Calculated properties

asymmetric 40.5° grain boundary (5 -14 3)/(-5 -13 6) (Σ23) in CsCl-type RuAl by LAK + Landauer transport (remark: the same calculation in r2SCAN missed its lab check on pure metals' clean boundaries; a form of nearly equal energy has another resistance) → specific resistance (resistance × area) 1.49 fΩ m², mean electron reflection probability for incidence from the (5 -14 3) grain 66.2 %, mean electron reflection probability for incidence from the (-5 -13 6) grain 67.0 %, Landauer G/A 0.4458 ×10¹⁵ S/m²
rock-salt TaN(111)–fcc Al(111) boundary where TaN ends in a plane of Ta atoms, from bottom to top, interface supercell of 13:16 surface cells, strain no more than 0.4%, close-packed rows 14° off those of the crystal before by PBEsol + Landauer transport (remark: the same calculation in r2SCAN missed its lab check on sharp joins of pure metals; an idealized interface; may not be converged) → specific resistance (resistance × area) 1.38 fΩ m², avg. electron reflectance as seen from the bottom TaN side 70.3 %, ⟨R⟩ for electrons impinging from the top Al lead 66.4 %, Landauer G/A 0.4972 ×10¹⁵ S/m²
the Σ3 (11 11 -1)/(115)[1-10] asymmetric tilt grain boundary in fcc Ir by r2SCAN + Landauer transport (remark: this method missed its lab check; may include another fault beside the boundary) → specific resistance (resistance × area) 0.329 fΩ m², mean electron reflection probability for incidence from the (11 11 -1) grain 39.5 %, mean electron reflection probability for incidence from the (115) grain 40.4 %, Landauer G/A 1.213 ×10¹⁵ S/m²
the fcc Rh(111) / 12.4 Si atoms per nm² / fcc Rh(111) junction, listed from the bottom up, close-packed rows parallel, the two leads twinned by r2SCAN + Landauer transport (remark: this method missed its lab check on sharp joins of pure metals; an idealized interface; it has moments that may be an artifact; a lower structure may exist) → specific resistance (resistance × area) 0.706 fΩ m², average reflection probability R 60.5 %, Landauer G/A 0.8572 ×10¹⁵ S/m²
Σ7 (321)[-111] symmetric tilt grain boundary in fcc Au by PBEsol + Landauer transport (remark: the same calculation in r2SCAN missed its lab check) → specific resistance (resistance × area) 0.286 fΩ m², average reflection probability R 20.1 %, Landauer G/A 0.7019 ×10¹⁵ S/m²
the asymmetric 34.3° tilt grain boundary about [110], (-6 6 5)/(1 -1 -3) in bcc Mo by PBEsol + Landauer transport (remark: the same calculation in r2SCAN missed its lab check) → specific resistance (resistance × area) 0.945 fΩ m², mean electron reflection probability for incidence from the (-6 6 5) grain 53.9 %, mean electron reflection probability for incidence from the (1 -1 -3) grain 54.8 %, Landauer G/A 0.5751 ×10¹⁵ S/m²
Σ3 (22-1)/(001)[1-10] asymmetric tilt grain boundary in rock-salt TaC by PBEsol + Landauer transport (remark: the same calculation in r2SCAN missed its lab check on pure metals' clean boundaries) → specific resistance (resistance × area) 1.86 fΩ m², mean electron reflection probability for incidence from the (22-1) grain 68.5 %, mean electron reflection probability for incidence from the (001) grain 62.6 %, Landauer G/A 0.3524 ×10¹⁵ S/m²
(32-51) twinning boundary in the WC-type phase of MoP by LAK + Landauer transport (remark: the same calculation in r2SCAN missed its lab check on pure metals' clean boundaries) → specific resistance (resistance × area) 3.02 fΩ m², average reflection probability R 64.2 %, Landauer G/A 0.2123 ×10¹⁵ S/m²